Computed values

amorphous form of InGaZnO4, Ga atom (bonded to 4 O; 3.66 Å from the defect) at interstitial H (charge -1; as a hydroxyl; nearest metals Zn at 2.4 Å, Zn at 2.5 Å, Ga at 2.5 Å, Ga at 2.5 Å and In at 2.8 Å) by HSE06 on r2SCAN geometries (remark: such values missed their lab check; a learned potential made the glass; metals trap two of the electrons, and in HSE06 such forms are almost never as stable as charge +1) → quadrupole coupling C_Q of ⁷¹Ga -13.8 MHz